First-principles data

Ni$_{3}$CoO$_{6}$ [R3] / r2SCAN / crystal density 6.23 g/cm^3 / cohesive energy 4.71 eV atom⁻¹ / D(E$_{F}$) 0.30 per eV per atom
Cs$_{20}$Li$_{2}$Cu$_{8}$TiNb$_{8}$MoTe$_{40}$ [C2] / Slack's formula on r2SCAN's elastic constants / κ$_{lat}$ at 300 K from Slack's equation 0.1 W/(m K)
KNiO$_{2}$ [C2/m] / r2SCAN+U (remark: the magnetic order is undecided) / highest magnetic moment on any atom 0.83 μ_B / magnetisation μ$_{0M}$ 0.17 T / lowest energy among non-FM spin configurations, referenced to FM 0.0 meV per magnetic atom
AlHf4Ta2N8 [I4/mmm] / r2SCAN / net magnetization 0.00 Bohr magnetons per atom
MnTi2O6 [Pnnm] / r2SCAN / V/N 10.0 Å³/atom
Sr$_{4}$Co$_{3}$IO$_{12}$ [R$\bar{3}$], ion: O, by: vacancy, directions: 3 / r2SCAN+U (on a learned potential's structures, which DFT didn't relax again where its forces were small, with any size correction from that potential's own relaxations) (remark: here with no correction for the supercell's size) / activation barrier for oxygen vacancy migration in three dimensions 0.11 eV
Ti$_{6}$GaC [R$\bar{3}$] / r2SCAN / ΔE$_{f}$ -0.38 eV atom⁻¹
Ba$_{6}$Bi$_{6}$ICl$_{29}$ [C2] / HSEsol / ΔE$_{f}$ -1.71 eV atom⁻¹